NaSbO3 (Cmcm)
functional: PBEsol
direction-averaged hole mass mh (harmonic mean): 1.437 m_0

Li8SnGeO8 (Amm2)
functional: LDA
direction-averaged hole mass mh (harmonic mean): 1.530 m_0

BeMg3S2Se2 (No. 160), (10-10) biaxial strain, ε = -0.75%
functional: PBEsol
direction-averaged hole mass mh (harmonic mean): 0.589 m_0
energy difference ΔE with respect to the unstrained lattice: 0.693 meV atom⁻¹
average in-plane stress (tensile positive): -0.658 GPa

Mg2Lu2O5 (magnesium lutetium oxide) (No. 194)
functional: PBEsol
direction-averaged hole mass mh (harmonic mean): 1.493 m_0
G_Hill: 53.49 GPa
Young's modulus (Voigt–Reuss–Hill average): 141.5 GPa
elastic stiffness c11: 226.8 GPa
elastic stiffness c12: 140.2 GPa